## BaAgNiAl5 (space group C2/c)
r²SCAN results
E_form: -0.34 eV per atom